WC predicts that Nb2CrSi6 (C222) has a calculated band gap Eg of 0.00 eV.